Computed values

[PET-OMat-S (machine-learned potential)] Fe2PtNi (space group I4/mmm): lowest ω_opt(Γ) (< 0 if imaginary) = 136.2 cm⁻¹
[PBEsol] In3Al2As3Sb2 (space group Imm2): lowest ω_opt(Γ) (< 0 if imaginary) = 37.37 cm⁻¹
[PBEsol] In₄AgAu (space group P4/mmm): lowest ω_opt(Γ) (< 0 if imaginary) = 53.96 cm⁻¹
[MACE-MPA-0 (machine-learned potential)] Rh₃Mn₂Mg (space group P4/mmm): lowest ω_opt(Γ) (< 0 if imaginary) = 100.0 cm⁻¹
[PBEsol] Ag₂Au₄Pd₅ (space group P1̄): lowest ω_opt(Γ) (< 0 if imaginary) = 65.59 cm⁻¹
[PBEsol] GaLa₅Se₄ (space group I4/m): lowest ω_opt(Γ) (< 0 if imaginary) = 71.66 cm⁻¹
[MACE-MPA-0 (machine-learned potential)] GaTlO₂ (space group Ima2): lowest ω_opt(Γ) (< 0 if imaginary) = 45.98 cm⁻¹
[PBEsol] Ru₅Cr₈ (space group R3̄m): lowest ω_opt(Γ) (< 0 if imaginary) = 96.60 cm⁻¹
[PBEsol] In₄Ni₂Mg (space group R3̄m): lowest ω_opt(Γ) (< 0 if imaginary) = 63.34 cm⁻¹
[PBEsol] Zr₃SiN (space group Cmcm): lowest ω_opt(Γ) (< 0 if imaginary) = 128.2 cm⁻¹
[PET-OMat-S (machine-learned potential)] Sn₂Ni₂Sb (space group P2₁/m): lowest ω_opt(Γ) (< 0 if imaginary) = 55.51 cm⁻¹
[r2SCAN] Zn₅VHf₆ (space group Cmmm) (remark: doubtful): lowest ω_opt(Γ) (< 0 if imaginary) = 52.69 cm⁻¹
[PET-OMat-S (machine-learned potential)] CaCs₂Cl₂I₂ (space group I4/mmm): lowest ω_opt(Γ) (< 0 if imaginary) = 27.64 cm⁻¹
[MACE-MPA-0 (machine-learned potential)] Y6Rh5Ga (space group Immm): lowest ω_opt(Γ) (< 0 if imaginary) = 60.99 cm⁻¹
[PBEsol] RuCoGaGe (space group F-43m): lowest ω_opt(Γ) (< 0 if imaginary) = 186.3 cm⁻¹
[PET-MAD-S 1.6 (machine-learned potential)] Au2In2Bi (space group Cmc21): lowest ω_opt(Γ) (< 0 if imaginary) = 30.07 cm⁻¹
[PBEsol] Ta6VFe (space group I4/mmm): lowest ω_opt(Γ) (< 0 if imaginary) = 102.4 cm⁻¹
[PBEsol] AlZn₂Cu (space group I4/mmm): lowest ω_opt(Γ) (< 0 if imaginary) = 122.5 cm⁻¹
[PBEsol] Zn₆Cu₅Pt (space group Immm): lowest ω_opt(Γ) (< 0 if imaginary) = 66.04 cm⁻¹
[PBEsol] VScB₄ (space group P6/mmm): lowest ω_opt(Γ) (< 0 if imaginary) = 279.0 cm⁻¹
[MACE-MPA-0+D3(BJ) (machine-learned potential)] ZnSn₂O₃ (space group Pmmn): lowest ω_opt(Γ) (< 0 if imaginary) = 32.71 cm⁻¹
[PBEsol] Ir₈Fe₃ (space group C2/m): lowest ω_opt(Γ) (< 0 if imaginary) = 76.92 cm⁻¹
[PBEsol] Al₃IrLa (space group I4mm): lowest ω_opt(Γ) (< 0 if imaginary) = 68.58 cm⁻¹
[PBEsol] RuCuAl3 (space group I4mm): lowest ω_opt(Γ) (< 0 if imaginary) = 139.7 cm⁻¹
[PBEsol] Au7Cu2 (space group P-62m): lowest ω_opt(Γ) (< 0 if imaginary) = 23.58 cm⁻¹
[PET-OMat-S (machine-learned potential)] Al₄CuNi₂ (space group R3m): lowest ω_opt(Γ) (< 0 if imaginary) = 51.66 cm⁻¹
[PBEsol] GaInAg₂Ca₄ (space group R3̄m): lowest ω_opt(Γ) (< 0 if imaginary) = 55.97 cm⁻¹
[PBEsol] Cu₅Co₂ (space group Immm): lowest ω_opt(Γ) (< 0 if imaginary) = 68.40 cm⁻¹
[PET-MAD-S 1.6 (machine-learned potential)] WRaF₆ (space group R3̄m): lowest ω_opt(Γ) (< 0 if imaginary) = -50.16 cm⁻¹
[PBEsol] Zn₅Cu₄Rh (space group P4/mmm): lowest ω_opt(Γ) (< 0 if imaginary) = 69.97 cm⁻¹
[SG4] MgCaS₂ (space group Cmcm): lowest ω_opt(Γ) (< 0 if imaginary) = 83.76 cm⁻¹, mean high-frequency relative permittivity = 5.009, long-wavelength index of refraction (isotropic average) = 2.238
[PBEsol] V2Mn3Al (space group P4/mmm): lowest ω_opt(Γ) (< 0 if imaginary) = 131.4 cm⁻¹